An In atom (bonded to 6 O; 3.22 Å from the defect) at interstitial H (charge +1; as a hydroxyl; nearest metals In at 2.6 Å, In at 2.6 Å, In at 2.8 Å, In at 2.9 Å and In at 3.1 Å) in amorphous InGaZnO_x (In/Ga/Zn molar ratio 3/1/1) was studied in LAK on r2SCAN geometries (remark: such values missed their lab check, which had only other elements; a learned potential made the glass), where its quadrupole coupling constant C_Q of ¹¹⁵In equals 250 MHz.

Within r2SCAN+rVV10, one Al atom on a free-standing 1H-MoS2 sheet with an O impurity on one S site of the upper surface (where it lands from below) (remark: the spin state depends on the k-mesh) is found to have a site-projected moment of Al (Hirshfeld scheme) of 0.00 Bohr magnetons and a net magnetic moment (spin) of 1 Bohr magnetons.

Within RPBE//rev-vdW-DF2, CHC(a) → CH(a) + C(a), TiN(100), N/Ti termination is found to have a forward activation barrier from the adsorbed reactant of 2.50 eV.

Within transition-state theory on rev-vdW-DF2//r2SCAN+rVV10, the reaction O-[C3H9Si]* + Hf(NMe2)4 → O-Hf(NMe2)3* + [C3H9Si]NMe2 (Hf(NMe2)4 = tetrakis(dimethylamido)hafnium) at a full inhibitor layer of (dimethylamino)trimethylsilane (bound by SiMe3(NMe2) + H* → SiC3H9* + C2H7N; 2.7 per nm²), less one molecule per cell, on amorphous WO3 with an OH density of 4.1 nm⁻², as a model of native W oxide (1.46 nm² cell, gas at 10 Pa) (remark: not checked against measurements; from a constrained structure, not a true saddle; one patch of a glass that a learned potential made; the constraint may raise the top; with estimated vibrations) is found to have a lg(r_net / s⁻¹) per site, competing pathways excluded, T = 150 °C of -30.6, a lg(r_net / s⁻¹) per site, competing pathways excluded, T = 250 °C of -25.8 and a lg(r_net / s⁻¹) per site, competing pathways excluded, T = 350 °C of -22.6.

The reaction O-H* + Ru(tmm)(CO)3 → O-Ru(CO)3(tmm·H)* (Ru(tmm)(CO)3 = tricarbonyl(trimethylenemethane)ruthenium) at a full inhibitor layer of acetic acid (bound by AcOH + OH* → C2H3O2* + H2O; 4.1 per nm²), less one molecule per cell, on a-MoO3 surface (4.1 OH nm⁻²) representing the native oxide of molybdenum (1.46 nm² cell, gas at 10 Pa) was studied in transition-state theory on rev-vdW-DF2//r2SCAN+rVV10 (remark: not checked against measurements; a structure isn't fully relaxed; from a constrained structure, not a true saddle; one patch of a glass that a learned potential made; the reference layer relaxed to a lower form; with estimated vibrations), where its activation energy for reaction out of the adsorbed state from the Arrhenius equation at 250 °C equals 0.96 eV, its base-10 logarithm of the unimolecular rate constant from the adsorbed state in s⁻¹ at 250 °C equals 4.0, its log10(k_rev/s⁻¹) at 250 °C equals 4.1 and its log10(r_fwd / s⁻¹) per site at 250 °C, reverse reaction neglected equals -6.0.

Within HSE06 hybrid DFT, a chromium-on-gallium substitution in InGaZnO4 (indium gallium zinc oxide) (P2/m) (Ga and Zn ordered in rows, charge +2, spin 1/2, about Cs symmetry, nucleus: Zn with 4 O at 1.95 to 2.02 Å, 3.31 Å from the atom with the most spin, mean of 2 alike) (remark: the isotropic part lacks core polarization) is found to have an a_iso(⁶⁷Zn) of 2.97 MHz and a ⁶⁷Zn anisotropic hyperfine constant b (A∥ = a + 2b) of 0.24 MHz.

An oxygen divacancy in c-In2O3 (net spin 1 μB at charge +3 and 0 μB at charge +2, in a metastable form at charge +3) was studied in r2SCAN + one-dimensional multiphonon theory with HSE06 coupling (remark: one charge is never the lowest (negative U); the pair isn't bound at some charges; from an extrapolated curve; such values missed their lab check badly, and real capture can be far faster), where its direct multiphonon electron capture cross-section at room temperature, charge state +3 equals 6.7e-14 cm².

Within BEEF-vdW on rescaled rev-vdW-DF2 geometries, O diffusion into the Rh(111) surface (1.8 O atoms/nm², from its most stable site on the surface to that up to 2.15 Å deep) is found to have a zero-point-exclusive overall barrier height of 3.14 eV.

the gas-phase dissociative ionization e⁻ + SiEt3 → SiEt2⁺ + C2H5 + 2 e⁻ was studied in B2GP-PLYP-D3(BJ)//ωB97X-D3(BJ) (remark: not checked against measurements), where its minimum energy thermochemically required for the reaction at 0 K equals 9.98 eV.

the Br-loss channel forming SiHFBr⁻ in DEA to gaseous SiHFBr2 was studied in B2GP-PLYP-D3(BJ)//ωB97X-D3(BJ) (remark: not checked against measurements), where its minimum energy thermochemically required for the reaction at 0 K equals 1.89 eV.

Within transition-state theory on optB88-vdW//r2SCAN+rVV10, MoO2Cl2 adsorbed on a full inhibitor layer of (diethylamino)trimethylsilane (bound by SiMe3(NEt2) + H* → SiC3H9* + C4H11N; 2.7 per nm²), less one molecule per cell, on a-Al2O3 slab with 7.2 surface OH per nm² (1.11 nm² cell, gas at 10 Pa) (remark: not checked against measurements; one patch of a glass that a learned potential made; the slab has a lower form; with estimated vibrations) is found to have a log10 of the equilibrium fractional coverage by the intact molecule at 400 °C, ignoring reactions of -4.7.

An N atom (in C12H31AlN3; bonded to 2 C and Al; accepting an H bond from O) of reacted Al(NEt2)3 (turned into C12H31AlN3 (with H from the slab, on O)) on α-cristobalite SiO2(101) with 4.9 single silanols per nm² (coverage 0.61 per nm²) was studied in PBEsol ΔSCF on r2SCAN+rVV10 geometries (remark: its lab check passed, but had no case like this; other products may be lower), where its N 1s XPS binding energy referred to the vacuum level of the surface before adsorption and calibrated to a single measured peak equals 403.64 eV.